DFT results

crystal & space group & theory & result \\
\hline
InAlPSb & No. 160 & HSE06 hybrid DFT & calculated smallest direct gap 0.246 eV \\
MgHgSe$_{2}$ & No. 12 & evGW@r²SCAN & calculated band gap 2.22 eV \\
Be$_{2}$SSe & No. 115 & GGA-PBEsol & lowest optical phonon at the zone centre (negative if imaginary) 179.4 cm⁻¹; mean lattice thermal conductivity at 300 K 86.10 W/(m K); lattice thermal conductivity across the c axis at 300 K 95.61 W/(m K); lattice thermal conductivity along the c axis at 300 K 67.09 W/(m K); mean lattice thermal conductivity at 300 K with a single isotope of each element 118.7 W/(m K) \\
Cd2Zn2S3Se & Cmm2 & Stillinger-Weber (force field) & lowest optical phonon at the zone centre (negative if imaginary) 120.0 cm⁻¹ \\